DFT results

formula & system & theory & remark & vacuum-referenced VBM of the slab's upper half [eV] & lowest unoccupied state in the upper half of the slab, referenced to the vacuum level [eV] \\
\hline
initially bare tetragonal SrTiO3(001), SrO-ended, after replacing 0.8 O per nm² by 2 Br each & 1.21 nm² cell & HSE06//r²SCAN+rVV10 & - & -6.25 & -2.94 \\
4H-SiC(000$\bar{1}$) with one H on each top C atom & 0.98 nm² supercell & r²SCAN+rVV10 & on the hexagonally stacked one of this polytype's two terraces & -4.09 & -1.16 \\
AlN(0001), with three F for every four top Al atoms, after replacing 6.0 N per nm² by 3 F each & 1.00 nm² supercell & r²SCAN+rVV10 & a rebuilt layer, which a real surface needn't reach; the polar slab has an unscreened field & -7.52 & -3.14 \\
Si(111), each top Si atom capped by one F, after adsorption of 5.2 F nm⁻² & 1.15 nm² supercell & r²SCAN+rVV10 & a rebuilt layer, which a real surface needn't reach; this method missed its lab check on level shifts & -6.84 & -5.35 \\
GaN(0001) (initially 0.75 ML NH$_2$ + 0.25 ML NH$_3$ filling the Ga top sites) with 2.9 Br atoms per nm² in place of NH$_2$ & 1.05 nm² supercell & HSE06//r²SCAN+rVV10 & a rebuilt layer, which a real surface needn't reach; the polar slab has an unscreened field & -6.84 & -2.79 \\
fluorinated anatase TiO$_2$(001) with 4.7 terminal F/nm², after 2:1 F-for-O substitution at 3.1 O/nm² & 1.28 nm² supercell & r²SCAN+rVV10 & a rebuilt layer, which a real surface needn't reach & -9.06 & -6.31 \\
initially bare bixbyite Y2O3(111), after replacing 1.5 O per nm² by 2 Br each & 1.94 nm² cell & HSE06//r²SCAN+rVV10 & - & -7.73 & -2.03 \\
initially bare rutile GeO2(110), after replacing 2.8 O per nm² by S & 1.07 nm² supercell & r²SCAN+rVV10 & sensitive to the slab's thickness & -7.12 & -5.88 \\